{"compound": "β-Si₃N₄(0001) surface with 6.0 NH₂/nm² and 6.0 NH/nm²", "system": "reaction N-TaCl4* + N2H4 → N-TaCl3(NHNH2)* + HCl (co-reactant's ligand exchange; following N-H* + TaCl5 → N-TaCl4* + HCl; the grafted Ta is bonded to one N of the surface; one surface proton has also moved), A_cell = 1.50 nm²", "method": "transition-state theory on HSE06-D3(BJ)//r²SCAN+rVV10", "remark": "r2SCAN+rVV10 missed its lab check on barriers; a higher saddle may lie on the way; other bonds change too; the products lie above the transition state", "log10 of the barrier-crossing rate in s⁻¹ per vacant site from the gas phase at 200 °C and 1 Torr": -4.2, "log10 of the barrier-crossing rate in s⁻¹ per vacant site from the gas phase at 300 °C and 1 Torr": -3.4, "log10 of the barrier-crossing rate in s⁻¹ per vacant site from the gas phase at 400 °C and 1 Torr": -2.9, "common logarithm of the rate coefficient in s⁻¹ for reaction from the adsorbed state at T = 100 °C": -5.4, "common logarithm of the rate coefficient in s⁻¹ for reaction from the adsorbed state at T = 200 °C": -1.9, "common logarithm of the rate coefficient in s⁻¹ for reaction from the adsorbed state at T = 300 °C": 0.4}
{"compound": "shorted BaTiO₃-based FeCAP (P4mm phase, (001) orientation) with Pt(001) electrodes", "system": "17 cation planes thick, ending in BaO, fcc Pt strained to fit the film, abrupt single-domain model, with Ca in place of all the outermost cations at its top interface, polarized away from the top interface, reached by spontaneous reversal from the opposite polarity, planes counted from the interface that the polarization points away from", "method": "r²SCAN+rVV10", "remark": "not checked against measurements", "average cation Bader charge in cation layer 13 [e]": 1.56, "average cation Bader charge in cation layer 14 [e]": 2.28, "average cation Bader charge in cation layer 15 [e]": 1.57, "average cation Bader charge in cation layer 16 [e]": 2.27, "average cation Bader charge in cation layer 17 [e]": 1.54}
{"compound": "the reaction CoCl2* → CoCl* + Cl* on Al/Co-terminated CoAl(110) precovered with 5.5 C2H5 per nm²", "system": "0.91 nm² cell", "method": "harmonic transition-state theory on RPBE//rev-vdW-DF2", "remark": "the saddle has no imaginary mode on a rigid slab; the layer rearranges into a higher form than its reference, and a lower one may exist; the search may have missed a lower arrangement of the layer", "log10 γ (reaction probability per gas-phase collision with the surface, no blocking by the layer, 300 °C)": -4.4}
{"compound": "nickel interstitial in amorphous GeSe", "system": "mean over the most stable site of each cell", "method": "HSE06 on r²SCAN geometries", "remark": "not checked against measurements; a learned potential made the glass; an electronic state is unsure; charge or spin leaves the guest in some cells; inside a band", "E(3+/2+) - E_VBM [eV]": -0.07}
{"compound": "cubic gallium arsenide (GaAs)", "space_group": "F4̄3m", "system": "C_Ga substitutional defect in the Ga core of a pure-edge Lomer dislocation, Burgers vector 1/2⟨110⟩, line along ⟨110⟩, glide plane (001), core structure: 5/7 ring, one defect per 16.0 Å of line", "method": "dielectric-dependent r²SCAN hybrid on r²SCAN geometries", "remark": "the same calculation in r2SCAN missed its lab check in Si; includes the potential of a charged line, which depends on the cell; the crystal between the cell's cores is strongly sheared", "Eb to the dislocation (q = +1, Eb > 0 attractive) [eV]": 2.24}
{"compound": "reaction Ru(PhEt)(chd)* → Ru(cyclo[C(CH2CH2)CHCHCHCHCH])(chd)* + H* on Ru(10-15) precovered with 5.9 NH per nm²", "system": "1.69 nm² cell, PhEt: ethylbenzene, chd: 1,3-cyclohexadiene", "method": "harmonic transition-state theory on rev-vdW-DF2", "remark": "this method missed its lab check on clean surfaces' barriers; a bond is so stretched that an adsorbate may be little more than its pieces; the layer rearranges into a higher form than its reference, and a lower one may exist; an adsorbate's ring lies on the surface, and has nearly left its metal; it may split as it lands; the search may have missed a lower arrangement of the layer; may be too fast, as any rise to the separated fragments isn't counted", "log10(kf/s⁻¹) at 200 °C": 4.1, "log10(kf/s⁻¹) at 300 °C": 5.6, "log10(kf/s⁻¹) at 400 °C": 6.6}
{"compound": "bare TiC(100)", "system": "ordered monolayer of the phosphonic acid C4H11O3P (R-PO(OH)2 → RPO3H* + ½ H2, R = butyl), 3.57 molecules per nm², 1 per cell", "method": "optB88-vdW on rev-vdW-DF2 geometries", "remark": "not checked against measurements", "reaction energy per molecule relative to the uncoated surface and gas-phase molecules (negative = favorable) [eV]": -2.38}
{"compound": "a-In-Zn-O (cation ratio In:Zn = 2:1)", "system": "O atom (neighbours In at 2.09 Å (which has 5 O), In at 2.12 Å (5 O), In at 2.13 Å (6 O)), no defects, quench #1, broadening = 1 eV, energy calibrated to expt. ZnO peak", "method": "r²SCAN with half a core hole", "remark": "not checked against measurements; a learned potential made the glass", "O K-edge absorption cross section at the 1st of 2 peaks [Mb]": 1.22, "X-ray absorption cross-section σ at the 2nd of 2 O K-edge peaks [Mb]": 0.75}
{"compound": "gaseous VH4", "system": "name: vanadium tetrahydride", "method": "binary-encounter-Bethe (BEB) theory on G0W0 levels//ωB97X-D3(BJ)", "remark": "not checked against measurements", "Maxwellian EII rate coefficient at kT_e = 2 eV [m³/s]": 1.5e-16, "Maxwellian EII rate coefficient at kT_e = 3 eV [m³/s]": 1.4e-15, "Maxwellian EII rate coefficient at kT_e = 5 eV [m³/s]": 9.3e-15, "Maxwellian EII rate coefficient at kT_e = 10 eV [m³/s]": 4.6e-14}
{"compound": "Ni/Nb(100) (single adatom)", "method": "transition-state theory on r²SCAN+rVV10", "remark": "this method missed its lab check on barriers; the program warned about an electronic state", "single-path hopping rate in the most favorable direction at 25 °C [s⁻¹]": 0.00012, "single-path hopping rate in the most favorable direction at 100 °C [s⁻¹]": 0.22, "single-path hopping rate in the most favorable direction at 250 °C [s⁻¹]": 1200, "single-path hopping rate in the most favorable direction at 400 °C [s⁻¹]": 140000}
{"compound": "monoclinic hafnium oxide", "space_group": "P2₁/c", "system": "Si_Hf-Sr_Hf, charge -1, spin 1/2, about C1 symmetry, nucleus: Si with 5 O at 1.67 to 1.84 Å, part of the defect, 3.0 Å from the atom with the most spin", "method": "DD-PBE0 on HSE06 geometries", "remark": "this charge is never the stable one; the isotropic part lacks core polarization", "Si-29 contact hyperfine constant [MHz]": 18.9, "axial spin-dipolar term b of the ²⁹Si A-tensor (A∥ = a_iso + 2b) [MHz]": -0.50}
{"compound": "single Sc atom on freestanding pristine monolayer InSe", "method": "HSE06+rVV10 on r²SCAN+rVV10 geometries", "remark": "not checked against measurements", "Eb for penetration through the sheet, from the landing site [eV]": 0.89}
{"compound": "complexation equilibrium [Fe(C₂O₄)(H₂O)₄](aq) + C₂O₄²⁻(aq) ⇌ [Fe(C₂O₄)₂(H₂O)₂]²⁻(aq) + 2 H₂O", "system": "ligand, in any protonation state: oxalate", "method": "r²SCAN-D4/SMD//B3LYP-D4 with no outer waters", "remark": "the same calculation in ωB97M-V/SMD missed its lab check; the method's mean absolute error on like measurements is 10.1 log units", "log stability constant (log₁₀ K) at 25 °C": 10.4}
{"compound": "a-Ga-Zn-O (cation ratio Ga:Zn = 1:1)", "system": "Zn atom (bonded to 5 O; 3.50 Å from the defect) at an O vacancy (charge +2; the missing O was bonded to 1 Ga and 3 Zn; nearest metals Ga at 2.1 Å, Zn at 2.7 Å, Zn at 2.8 Å, Zn at 2.9 Å and Ga at 3.2 Å)", "method": "r²SCAN", "remark": "not checked against measurements; a learned potential made the glass; includes a lasting rearrangement of the glass; without the cell's charged background, about 0.2 eV higher per unit of positive charge; with the core hole its sign may differ", "initial-state contribution to the Zn 1s binding energy shift from the average over Zn atoms in the defect-free film [eV]": 0.29, "ΔEB(Zn 1s, initial state) with respect to the same site in the defect-free cell [eV]": 0.13}
{"compound": "insertion SiCl(CH₃)₃(g) + GeH₂(g) → CH₃GeH₂SiCl(CH₃)CH₃(g)", "method": "transition-state theory with Eckart tunneling on ωB97M-V//ωB97X-D3(BJ)", "remark": "this method missed its lab check on rates; may be far slower at low pressure", "log10 rate constant (cm3 molecule-1 s-1, 100 °C, high-P limit)": -26.3, "log10 rate constant (cm3 molecule-1 s-1, 200 °C, high-P limit)": -23.7, "log10 rate constant (cm3 molecule-1 s-1, 300 °C, high-P limit)": -22.0, "log10 rate constant (cm3 molecule-1 s-1, 400 °C, high-P limit)": -20.8}
{"compound": "polar o-phase Hf₀.₅Zr₀.₅O₂ (Pca21, No. 29) with Se at an anion-site fraction of 6.25%", "system": "cell and ions relaxed to zero stress, single Hf₁₆Zr₁₆O₆₀Se₄ SQS cell, single-domain state, 1 along the long axis, 3 along P measured from the fluorite phase", "method": "r²SCAN+rVV10", "remark": "not checked against measurements", "piezo coefficient d33 [pm/V]": 0.7, "piezo coefficient d31 [pm/V]": 1.2, "piezo coefficient d32 [pm/V]": -10.2, "piezo coefficient d15 [pm/V]": -3.8, "piezo coefficient d24 [pm/V]": 14.2, "effective piezoelectric coefficient d33,f of a clamped film along c [pm/V]": -3.36}
{"compound": "bare β-Ga2O3(010)", "system": "surface O atom (bonded to 2 Ga, and to Al of the adsorbate; level with the adsorbate-free surface's top heavy atom) beside reacted AlMe2Cl (split into CH3AlCl (on Ga and O) and CH3 (on Ga)), coverage 0.73 per nm²", "method": "r²SCAN+rVV10", "remark": "the surface is metastable, as it has a lower form; other products may be lower", "smallest bond length d(O–Ga) [Å]": 1.90, "longest O-Ga bond distance [Å]": 1.95, "O–Al(ads) bond length [Å]": 1.76}
{"compound": "a single In adatom at an A step (with a square microfacet) of Ir(111)", "method": "r²SCAN+rVV10", "remark": "this method missed its lab check on barriers", "upper-terrace diffusion barrier (hopping) [eV]": 0.071, "hop barrier for an adatom attached at the step's foot, moving along the step [eV]": 0.524, "step-descent barrier by hopping, from the upper step edge [eV]": 0.024, "excess energy of the hop-down transition state over the terrace-hop transition state [eV]": 0.009}
{"compound": "cubic osmium monosilicide (OsSi)", "space_group": "Pm3̄m", "system": "self-supporting film (orientation (110), thickness 3.95 nm), 19-layer slab", "method": "r²SCAN", "N(EF) [states/(eV atom)]": 0.201}
{"compound": "(0001)-oriented α-Al₂O₃ with a hydroxylated surface (15.3 bridging OH sites/nm²)", "system": "band of the bend of OH bonded to two Al (the highest in wavenumber of 3 such; 3 modes per cell) at the reacting site before the step O-H* + Si(nPr)Cl3 → O-Si(nPr)Cl2* + HCl, 1.4 nm² per periodic cell", "method": "r²SCAN+rVV10", "remark": "not checked against measurements", "per-cell infrared absorption intensity for light polarized normal to the surface [km/mol]": 30}
{"compound": "bare θ-TaN(0001), Ta termination", "system": "ordered monolayer of the carboxylic acid C19H38O2 (R-COOH → RCOO* + ½ H2, R = octadecyl), areal density 5.38 nm⁻², 2-molecule supercell", "method": "rev-vdW-DF2", "remark": "not checked against measurements; the uncoated surface has a lower, rebuilt form; a carboxylate has bent over, and binds through its carbon too", "reaction energy per molecule relative to the uncoated surface and gas-phase molecules (negative = favorable) [eV]": -4.24, "reaction energy per unit area relative to the uncoated surface and gas-phase molecules (negative = favorable) [eV/nm²]": -22.8}
{"compound": "W(110)/a-Al₂O₃/W(110) (+6.2 O/nm²)", "system": "Al atom (bonded to 6 O at 1.76 to 2.17 Å; bonded to the added O; 3.6 Å into the amorphous Al2O3 from the electrode's outer plane) at interstitial O (1.4 Å outside the electrode's outer plane) in a stack", "method": "r²SCAN ΔSCF", "remark": "atoms' shifts narrowly missed their lab check; one small model of the interface; the stack has a lower, rebuilt form; the oxide's binding energies are probably too high", "Al 2p core-electron binding energy (CEBE) from the Fermi level, with one-line calibration to experiment [eV]": 75.23}
{"compound": "ordinary-density a-SiO₂ from a bond-switching model, with one extra W atom", "system": "charge state +1, EF at midgap, averaged over the lowest-energy site of each cell", "method": "DD-PBE0 on r²SCAN geometries", "remark": "not checked against measurements; the glass is a bond-switching model; this method may prefer other sites", "E_sol vs. isolated W atom [eV]": -1.80}
{"compound": "F-substituted α-Ga₂O₃ (R-3c) ([F] = 1.3×10²¹ cm⁻³, 2.08% of O sites)", "system": "regularly spaced neutral dopants, constrained to the pristine r2SCAN cell, no SO coupling", "method": "r²SCAN", "remark": "the same calculation in HSE06 missed its lab check", "Fermi level relative to the valence band maximum [eV]": 4.724, "optical effective mass of the conduction electrons [m_0]": 0.440, "unscreened plasma energy ħω_p [eV]": 2.02}